$\mathrm{V_{As}}^{×}$ in tetragonal ordered InP$_{0.5}$As$_{0.5}$ (space group P-4m2) (calculated in a cell of 32 atoms) was studied in DFT-LDA, where its mean outward shift of the defect site's first shell of neighbours equals -0.357 Å and its largest shift of a host atom equals 0.477 Å.